PBEsol predicts that orthorhombic Co3GeSi (space group Cmcm) ((001) biaxial strain, ε∥ = -2.4%, ε⊥ = 0) has an average nearest-neighbour interatomic distance of 2.261 Å, a shortest Si–X distance (X in the first shell) of 2.224 Å and a maximum distance from Si to its first-shell neighbors of 2.350 Å.